First-principles data

Crystal, Case, Theory, Remark, Thickness between its outer atomic planes [Å], Height of the middle anion above the metals' mean [Å], Out-of-plane 2D polarization (positive upward) [pC/m], Electrostatic potential step (vacuum above minus below) [V]
single-layer α-In2Se3-structured Ga2SeTe2 with atomic planes Te/Ga/Se/Ga/Te from the bottom up, "geometry optimized from a polar guess, CN 4 metal at the bottom and CN 6 metal at the top", r²SCAN+rVV10, not checked against measurements; the polar form has no barrier to reversal; another form is lower than the polar one, 6.53, 0.390, -8.37, -0.946